First-principles data

crystal	symmetry	method	volume V after geometry optimisation with a machine-learned force field [Å3/atom]	MLFF-predicted E_form after MLFF relaxation [eV/atom]	ΔE_MLIP vs. competing phases (all phases MLIP-relaxed) [meV atom⁻¹]
BBrSc2	No. 194	the learned potential PET-MAD, at its own relaxed structure and not DFT's	18.80	-1.005	59